Computed values

PW91 run on rock-salt lead selenide finished: formation energy = -0.58 eV/atom; vs expt.: formation enthalpy = -102.9 kJ/mol, or -0.5332 eV/atom (298 K)
PBE run on InAlO3 (P6_3/mmc, No. 194) finished: mean electron effective mass = 0.27 m_e
PBEsol run on Na5LiSe6 (Amm2), on the lattice of Na5LiS6 finished: density of states within about 0.4 eV of the Fermi level = 0.296 states/eV per atom
optB88-vdW run on Lu4IrCuZn2 (R-3m, No. 166) (remark: doubtful: it includes the strain energy of another functional's geometry) finished: formation energy = -0.55 eV/atom
RPBE run on Bi4Se3S3, sheet finished: formation energy = -0.27 eV/atom
r²SCAN run on HfZr3Se8 (P-4m2) finished: density = 6.246 g/cm³, mean distance to the nearest neighbour = 2.671 Å, lattice constant a = 4.623 Å, lattice constant c = 13.48 Å, mean distance from the Se site to its 2 nearest neighbours = 2.671 Å
MACE-MPA-0 (machine-learned potential) run on MgZr2P3Cl (P4/mmm, No. 123) (remark: without LO-TO splitting) finished: highest zone-center phonon frequency = 273 cm-1
Stillinger-Weber (force field) run on Zn2CdS3 (Cmc2_1, No. 36) finished: volume = 21.4 Å³/atom
optB88-vdW run on Cu4ICl3 (P-43m, No. 215), -2% isotropic strain within the (111) plane finished: mean electron effective mass = 0.21 m_e
SCAN run on Hg2BiBr (R3m, No. 160) finished: density of states within about 0.2 eV of the Fermi level = 0.168 states/eV per atom, mean Fermi velocity = 3.482 10⁵ m/s
PBE run on AlB2-type hafnium diboride (P6/mmm, No. 191), -3% strain applied along the [0001] axis (remark: without LO-TO splitting) finished: highest zone-center phonon frequency = 770 cm-1
HSE06 run on PbAl2TiO6 (P4/mmm, No. 123), at a pressure of 10 GPa finished: calculated band gap = 1.21 eV
revPBE run on Cu3Sn (P63/mmc) finished: density of states within about 0.2 eV of the Fermi level = 0.251 states/eV per atom
MACE-MPA-0 (machine-learned potential) run on Hf3MoN2 (Amm2, No. 38) finished: volume = 14.7 Å³/atom
PET-MAD-S 1.6 (machine-learned potential) run on laffittite (AgHgAsS3), -1.5% isotropic strain within the (001) plane finished: energy relative to the unstrained cell = 1.999 meV/atom, mean in-plane stress, positive in tension = -0.970 GPa
PBE+D3(BJ) run on MoReS3Se (P3m1, No. 156) finished: density of states within about 0.2 eV of the Fermi level = 0.412 states/eV per atom